bilayer of α-In2Se3-type Ga2Se3 (fourfold side down) midway between AbBcA BaAcB and AbBcA CbBaC stacking, stacking listed bottom to top, anions in uppercase | DFT (LDA) (remark: not checked against measurements; rough, as the gap is nearly or fully closed) | energy relative to AbBcA BaAcB stacking: 17.33 meV per unit cell | interlayer spacing between the facing atomic planes: 3.182 Å | electrostatic potential step (vacuum above minus below): -2142.4 mV
a bilayer of α-In2Se3-type Ga2S3 (fourfold side down) in AbBcA CbBaC stacking, sites lettered from the bottom, anions in capitals | r2SCAN+rVV10 (remark: not checked against measurements) | energy relative to AbBcA BaAcB stacking: 2.12 meV per unit cell | electrostatic potential step (vacuum above minus below): -3162.5 mV | electron transfer from the lower layer to the upper: -0.65 ×10¹² cm⁻²
a bilayer of α-In2Se3-type In2S3 (fourfold side down) with its upper layer shifted 5/6 of the cell's long diagonal from AbBcA AcCbA stacking, sites lettered from the bottom, anions in capitals, AbBcA BaAcB is at 1/3 | r2SCAN+rVV10 (remark: not checked against measurements; rough, as the gap is nearly or fully closed; a layer's own planes slip at some shifts, so it may keep its form only by symmetry) | energy relative to AbBcA BaAcB stacking: 54.03 meV per unit cell | interlayer spacing between the facing atomic planes: 3.332 Å | electrostatic potential step (vacuum above minus below): -3143.6 mV